| formula | system | theory | d_min(N–Mo), adsorbate N to surface Mo [angstrom] | length of the N–H bond in the adsorbed state [angstrom] |
|---|---|---|---|---|
| NH2 on the (110) surface of molybdenum precovered with 1.7 C6H6 species per nm² | 1.75 nm² cell | rev-vdW-DF2 | 2.18 | 1.02 |